crystal & symmetry & theory & remark & calculated excess of the least direct gap over the band gap in TASK [eV] \\
\hline
ErNaO6Ti2 & Pmn21, orthorhombic & TASK & 4f levels left out & 0.08 \\